Simulation summary

Calculations on NbMo4WCN5 [Pm] with r2SCAN yield a DOS within ~0.4 eV of EF of 0.424 states/eV per atom and an enthalpy of mixing ΔH_mix from the Pm end members NbW5CN5 and NbMo5CN5 of -11.54 meV atom⁻¹.